Computed values

1. InMo2Ta7 (space group P4/nmm), (001) facet: r2SCAN+rVV10 E_vac − EF 3.7 eV
2. PtSi53 (space group F-43m), (110) facet: r2SCAN meta-GGA E_vac − EF 4.8 eV